Crystal	Symmetry	System	Theory	Remark	Result
CuZn	Pm-3m, No. 221	in tension along [111], other stresses relaxed	r²SCAN	this method missed its lab check; in r2SCAN an instability sets in before the peak	ideal strength in tension (first peak of the true stress vs. strain curve) 16.4 GPa; ideal strength normalized by Young's modulus 0.062
monoclinic HfO2	P21/c, No. 14	complex of Cu at an interstitial site and S substituting for O, in its lowest form at each charge	DD-r2SCAN	the supercell may bias an open shell's anisotropy; not checked against measurements	lowest diagonal component of the elastic dipole tensor in its principal axes, for charge state +2 and a Fermi level at the valence band edge (positive if it swells the crystal) 7.7 eV; P_2 (principal elastic dipole components ordered P_1 ≤ P_2 ≤ P_3, positive = expansive), q = +2, E_F = E_VBM 13.0 eV; largest principal value of the elastic dipole tensor in charge state +2 with the Fermi level at the VBM (positive for lattice expansion) 32.5 eV
o-HfO2 (Pca2_1) anion-codoped with N (3.12% of the anion sites) and F (3.12% of the anion sites)	-	stress-free, Hf32O60N2F2 cell, uniform polarization reversal with the polar and spacer layers swapping roles	r²SCAN	not checked against measurements	E_reversed − E_initial (dopants fixed in place) 51.5 meV per formula unit; ½ΔP on switching, c-axis component 48.8 μC/cm2
hydroxylated alpha-Al2O3 (0001) carrying 15.3 × 10¹⁴ bridging OH/cm²	-	band of the antisymmetric Al-O stretch of O bonded to two Al and Hf (mixed with the skeletal bend at Hf bonded to Cl and three O; 3 modes per cell) at the reacting site after the step O-H* + (O)2HfCl2* → (O)3HfCl* + HCl (earlier: HfCl4 binds at O-H and loses Cl as HCl, then the grafted group loses Cl as HCl to another O-H), 1.4 nm² cell	rev-vdW-DF2	the product may have lower forms	mean bond distance of the stretching bonds 1.831 Å
adsorbate-free monoclinic ZrO2(001) surface	-	ordered monolayer of the carboxylic acid C5H10O2 (R-COOH → RCOO* + H*, R = butyl, H* on a surface anion)	rev-vdW-DF2	not checked against measurements; the surface may rebuild to a lower form; a small difference, which magnifies errors; at one density or more, includes a rearrangement of the surface	energy change per molecule added on taking the packing density from 2.48 to 3.73 per nm² (negative if energy is released) -2.0 eV
otherwise clean AlAs(110)	-	reaction CH3* + H* → CH4(g) (recombinative desorption) at two top atoms that face each other across a trough (Al-CH3 and As-H), 1.36 nm² cell	r2SCAN+rVV10	its k-points omit Γ, so the gap may be too wide	slab HOMO energy vs. vacuum before reaction -5.61 eV; slab ε_LUMO referenced to the vacuum level (before reaction) -3.86 eV; top of the slab's occupied states referenced to vacuum after the step once any gaseous product has left -5.81 eV
gallium zinc oxide (amorphous, 5 Ga per 1 Zn)	-	O atom (bonded to 2 Ga and 1 Zn; to 3 Ga without the defect; 3.49 Å from the defect) at interstitial H (charge +1; as a hydroxyl; nearest metals Ga at 2.4 Å, Zn at 2.5 Å, Zn at 2.5 Å, Ga at 2.6 Å and Ga at 2.8 Å)	r²SCAN	such values missed their lab check; a learned potential made the glass	¹⁷O quadrupole coupling C_Q (eQV_zz/h) 3.23 MHz; quadrupolar asymmetry 0.47
OH-terminated α-cristobalite SiO2(101) with 4.9 single Si-OH groups per nm²	-	band of the symmetric C-H stretch of CH3 bonded to Si (3 modes per cell) at the reacting site before the step O-SiMe3* + AlMe3 → O-AlMe2* + SiMe4 (earlier: SiMe3(NMe2) binds at O-H and loses NMe2 as HNMe2), 1.6 nm² cell	r2SCAN+rVV10	not checked against measurements	I_IR per cell (E ⊥ surface) 2.1 km/mol
La/Nb co-substituted Pca2₁ ZrO2 (La on 6.25% of cation sites, Nb on 6.25% of cation sites)	-	(001) film at -2% biaxial strain, one quasi-random Zr28La2Nb2O64 cell, lowest unconstrained path found for polarization reversal in 32 formula units	HSE06 on r2SCAN+rVV10 geometries	not checked against measurements	polarisation switching barrier 15.8 meV per formula unit
single Ga adatom on monolayer MoTe2	-	-	r2SCAN+rVV10	-	nearest-neighbor Te distance at the lowest-energy site 2.90 Å; Δz from the clean surface's topmost atom, at the most stable binding site 2.00 Å; Bader charge in the most favourable adsorption site 0.46 e; unsigned Hirshfeld spin moment of the adatom in its ground-state adsorption site 0.01 Bohr magnetons
Nb2O5 in non-crystalline form	-	reaction Nb-O + CH3OH → Nb-OCH3 + H-O of one molecule with one Nb-O bond, at one 2.05 Å bond picked as typical, with the attacked Nb bonded to 7 O, and the leaving O to 2 Nb at an angle of 110° to the bond	PBE0-D3(BJ) on r2SCAN+rVV10 geometries	a learned potential made the glass; the attacked bond doesn't fully break	calculated transition-state band gap at Γ 4.80 eV; calculated Γ–Γ gap of the periodic cell in the product configuration 4.54 eV
indium gallium oxide (amorphous, 1 In per 2 Ga)	-	O atom (bonded to 2 In and 1 Ga at 1.82 to 2.10 Å), defect-free, quenched sample 8	r²SCAN	such values missed their lab check; a learned potential made the glass	¹⁷O quadrupole coupling C_Q (eQV_zz/h) 5.69 MHz; quadrupolar asymmetry 0.26
gas-phase protolysis Pt(CH3)(cod)Cl + HCl → Pt(cod)Cl2 + CH4	-	cod: 1,5-cyclooctadiene	PW6B95-D3(BJ)//ωB97X-D3(BJ)	the same calculation in ωB97M-V missed its lab check on transition metals' reaction enthalpies	enthalpy change of the reaction at 298 K -94.0 kJ mol⁻¹
rupture of the Si–N linkage upon OH⁻ attack on Si(OH)3–NHSiF3 (a molecular model of silicon nitride) in aqueous media	-	3 further explicit waters, etchant at 1 mol/L, associative path	ωB97M-V/SMD//B3LYP-D4	this method missed its lab check	ΔE_elec of the intermediate (adduct) vs. separated reactants -87.2 kJ mol⁻¹
4H-SiC	P63mc, No. 186	complex of Al substituting for Si and Al substituting for Si, on the hexagonal site of Si and the hexagonal site of Si, net spin 1 μB at charge -1 and 0 μB at charge -2	DD-r2SCAN	the pair isn't bound at some charges; such barriers missed their lab check, and real ones can be far lower	classical electron capture barrier at charge -1 from the configuration coordinate diagram 2.21 eV; Marcus barrier for hole capture in charge state -2 0.29 eV
gallium zinc oxide (amorphous, 1 Ga per 2 Zn)	-	O atom (of a hydroxyl; neighbours Zn at 2.05 Å (which has 3 O), Zn at 2.08 Å (5 O), Zn at 2.16 Å (5 O); H at 0.968 Å; 0.97 Å from the defect) at interstitial H (charge -1; as a hydroxyl; nearest metals Zn at 2.2 Å, Zn at 2.4 Å, Zn at 2.4 Å, Zn at 2.4 Å and Zn at 2.7 Å)	HSE06 on r2SCAN geometries	such values missed their lab check; a learned potential made the glass; metals trap two of the electrons, and in HSE06 such forms are almost never as stable as charge +1; includes a lasting rearrangement of the glass	¹⁷O quadrupole coupling C_Q (eQV_zz/h) -6.80 MHz; quadrupolar asymmetry 0.24
bilayer of H-WSTe (S-W-Te from the bottom) in AbA CbC stacking	-	sites lettered from the bottom, anions in capitals	optB86b-vdW	not checked against measurements	vacuum-aligned VBM (upper-side vacuum) -3.361 eV; CBM vs. vacuum (top surface) -3.210 eV
InSb (F-43m) with Mg on 1.56% of the In sites (2.3×10²⁰ cm⁻³)	-	periodic array of neutral dopants, at the undoped r2SCAN+rVV10 lattice, no spin-orbit coupling	LAK on r2SCAN geometries	the same calculation in HSE06 missed its lab check	blue shift of the absorption edge 0.290 eV; m*_h,opt 0.378 m0; plasma energy E_p without background dielectric screening 0.907 eV
aqueous complexation of [Cu(H2O)6]²⁺ by C6H18N4 yielding [Cu(C6H18N4)(H2O)]²⁺ + 5 H2O	-	ligand, in any protonation state: triethylenetetramine	ωB97M-V/C-PCM//B3LYP-D4 with no outer waters	the same calculation in ωB97M-V/SMD missed its lab check	binding constant expressed as log10 K at 25 °C 41.5
wurtzite BeO with 25% Zn on the cation sublattice	-	stress-free, one quasi-random Be36Zn12O48 cell	r²SCAN	not checked against measurements	k_t² 1.0 %
low-density amorphous InGaZnO4 (mass density 5.53 g/cm³) containing an O_i defect	-	charge -1, with O bonded to Ga at 1.86 Å, In at 2.19 Å, In at 2.27 Å	r²SCAN	a learned potential made the glass	Bader charge of that O -1.17 e
clean W(110)	-	ordered monolayer of the carboxylic acid C12H25NO2 (R-COOH → RCOO* + ½ H2, R = 11-aminoundecyl), 4.72 molecules per nm², 1 per cell	rev-vdW-DF2	not checked against measurements; a carboxylate has bent over, and binds through its carbon too	grafting energy per molecule from the vapour onto the ungrafted surface (favourable when negative) -3.18 eV; grafting energy per unit area from the vapour onto the ungrafted surface (negative = favourable) -15.0 eV/nm²
rutile GeO2:Hf (P42/mnm) with Hf_Ge on 6.25% of Ge sites, 2.2×10²¹ cm⁻³	-	periodic array of neutral dopants, at the undoped r2SCAN lattice, no spin-orbit coupling	HSE06 on r2SCAN geometries	not checked against measurements	number of free charge carriers in the host bands per impurity atom 0.00; calculated band gap of the pristine host 3.719 eV; calculated HOMO–LUMO gap of the doped supercell over the sampled k-points 4.032 eV
Ge–Si bond oxidation in GeH(OH)2-SiH3 (SiGe cluster model) by aqueous H2O2	-	3 further explicit waters, etchant at 1 mol/L, multistep oxidation	ωB97M-V/C-PCM//B3LYP-D4	this method missed its lab check; ωB97M-V's barriers for Ge and SiGe are far above those from measured etch rates	ΔG‡ at 25 °C (maximum rise in G from the reactants or any prior minimum) 76.5 kJ mol⁻¹; base-10 logarithm of the per-bond Eyring rate in s⁻¹ at 25 °C and an etchant concentration of 1 mol L⁻¹ -0.6
solid La(thd)3(bipy)	-	molecular crystal, space group P-1, 2 formula units per primitive cell, hypothetical packing copied from the Dy analogue	PBE0-D4//rev-vdW-DF2	the same calculation in rev-vdW-DF2 missed its lab check on differences between like compounds	ΔE_sub (static, no vibrations) 185.4 kJ mol⁻¹; Δ_subH at 298 K 181.1 kJ mol⁻¹; D4 dispersion correction to the static sublimation energy 225.9 kJ mol⁻¹
Ru	P63/mmc, No. 194	cleavage along a (0001) plane doped with Pb at Ru sites, 3.95 Pb per nm² or 1 per 4 primitive cells of the plane, neutral cell, cut between atomic planes 2.13 Å apart	r²SCAN	r2SCAN probably overstates the clean faces' magnetism	largest magnetic moment on any atom after complete rigid separation 0.72 Bohr magnetons
Ru2Al3	I4/mmm	free-standing 0.47 nm diameter [100] nanowire, 4 atoms per repeat, as Al2Ru2	r²SCAN	magnetic here, unlike the bulk, perhaps spuriously; functionals differ widely on its moments; another spin state competes	electronic density of states at the Fermi energy, N(E_F) 0.526 states/(eV atom)
indium gallium oxide (amorphous, 1 In per 1 Ga)	-	O atom (neighbours Ga at 1.89 Å (which has 4 O), Ga at 1.93 Å (4 O), Ga at 1.94 Å (4 O); 2.34 Å from the defect) at an O vacancy (charge 0; the missing O was bonded to 2 In and 2 Ga; nearest metals In at 2.0 Å, Ga at 2.0 Å, Ga at 2.4 Å, In at 2.9 Å and In at 3.4 Å), 1 eV broadening, energy scale calibrated to ZnO's measured peak	r2SCAN with half a core hole	not checked against measurements; a learned potential made the glass	O K-edge XANES peak height (absolute cross section, peak 1 of 3) 1.23 Mb; O K-edge absorption cross section at the 2nd of 3 peaks 0.94 Mb; photoabsorption cross-section σ at the 3rd of 3 O K-edge peaks 0.58 Mb
wz-AlN:Zn,Ge with 12.5% Zn and 12.5% Ge as percentages of all cation sites	-	stress-free, one quasi-random Al36Zn6Ge6N48 cell, lowest unconstrained path found for polarization reversal in 48 formula units	LDA	not checked against measurements	polarisation switching barrier 90.5 meV per formula unit
CH3CH(CH3)NCHCH3 adsorbed on Al/Cu-terminated θ-CuAl2 (101) slab	-	-	rev-vdW-DF2	this method missed its lab check on binding energies	harmonic free energy of adsorption at 10 Pa and 200 °C 0.15 eV; harmonic free energy of adsorption at 10 Pa and 300 °C 0.44 eV; harmonic free energy of adsorption at 10 Pa and 400 °C 0.73 eV
Sr-substituted Pbca ZrO2 (3.12% of cation sites) carrying both compensating (1.56%) and uncompensated (3.12%) vacancies on the O sublattice	-	stress-free, one quasi-random Zr31SrO61 cell	LDA	not checked against measurements	energy above the polar orthorhombic phase (Pca2_1) -11.9 meV per formula unit
pristine Si0.5Ge0.5(100) with buckled dimers in a p(2×2) arrangement	-	surface Si atom (bonded to Si and 2 Ge, and to As of the adsorbate; 0.7 Å below the adsorbate-free surface's top heavy atom) beside intact adsorbed AsH3, coverage 0.82 per nm²	r2SCAN ΔSCF on r2SCAN+rVV10 geometries	its lab check passed, but had no case like this; one random arrangement of the alloy; at best metastable, as a reacted form is lower	binding energy E_b of the silicon 2p3/2 level with respect to the vacuum level of the surface without adsorbates (calibrated to one measured line) 104.70 eV; Si 2p3/2 relative binding energy (substrate line set to zero) 0.49 eV; initial-state Si 2p3/2 chemical shift referenced to the substrate signal 0.38 eV; Si 2p3/2 final-state shift vs. the substrate line 0.11 eV